First-principles data

## SrNiBi3 (Pmn2_1)
r2SCAN+rVV10 results
average Bader charge of Sr: 1.38 e
average Bader charge of Ni: -0.33 e
average Bader charge of Bi: -0.35 e

## Na2PaPo3 (C2/m)
r2SCAN+rVV10 results
ΔE_f: -0.89 eV per atom

## Pb5(PO4)3I (P6_3/m)
r²SCAN results
V_zz(P): 2.30 ×10²¹ V/m²
P quadrupolar asymmetry parameter η_Q: 0.64
V_zz(I): -3.77 ×10²¹ V/m²
I quadrupolar asymmetry parameter η_Q: 0.00
I quadrupolar coupling magnitude: 62.6 MHz
highest nuclear quadrupole resonance frequency of iodine: 18.8 MHz

## SmCoGa5 (P4/mmm)
r²SCAN results
g(E_F): 0.26 per eV per atom

## Y8CuAg2 (C2/m)
r²SCAN results
V_zz(Cu): 1.18 ×10²¹ V/m²
Cu quadrupolar asymmetry parameter η_Q: 0.07
Cu quadrupolar coupling magnitude: 6.28 MHz
highest nuclear quadrupole resonance frequency of copper: 3.14 MHz
V_zz(Ag): -9.90 ×10²¹ V/m²
Ag quadrupolar asymmetry parameter η_Q: 0.60

## Ni3Ir (Pm-3m)
r²SCAN results
site-averaged Ni spin moment (incl. induced contributions): 0.88 μB
site-averaged Ir spin moment (incl. induced contributions): 0.70 μB

## KCuScF6 (C2)
r2SCAN+U results
volume: 16.0 Å^3/atom

## Cs2HfCl8 (C2/m)
r2SCAN+rVV10 shifted to the HSE06 gap results
n_∞: 1.74
high-frequency dielectric constant: 3.02
n at 589 nm: 1.78
long-wavelength Δn: 0.187
birefringence value (Δn) at λ = 589 nm: 0.224
V_d: 26

## MnGa2Te3S (P1)
r2SCAN+rVV10 results
rigidity modulus: 19.0 GPa
Young's modulus E: 48.4 GPa
Poisson's ratio ν: 0.27
calculated density: 5.05 g cm⁻³
bulk modulus of elasticity: 34.6 GPa
Ranganathan–Ostoja-Starzewski anisotropy index: 1.2

## Li2CdCl4 (Imma)
r2SCAN shifted to the HSE06 gap results
n_∞: 1.73
high-frequency dielectric constant: 3.00
n at 589 nm: 1.76
long-wavelength Δn: 0.016
birefringence value (Δn) at λ = 589 nm: 0.018
V_d: 43

## NaSr3IrO6 (R-3c)
r²SCAN results
Sr quadrupolar coupling magnitude: 48.0 MHz
highest nuclear quadrupole resonance frequency of strontium: 7.88 MHz
V_zz(O): 9.14 ×10²¹ V/m²
O quadrupolar asymmetry parameter η_Q: 0.43
O quadrupolar coupling magnitude: 5.66 MHz
highest nuclear quadrupole resonance frequency of oxygen: 1.64 MHz

## La4AsP2S (Imma)
r2SCAN+rVV10 results
La 5d orbital occupancy per atom: 1.9
La 4f orbital occupancy per atom: 0.2
La 4f-band center vs. E_F (occupied states): -2.20 eV
As 4s orbital occupancy per atom: 1.5
As 4s-band center vs. E_F (occupied states): -10.28 eV
As 4p orbital occupancy per atom: 3.8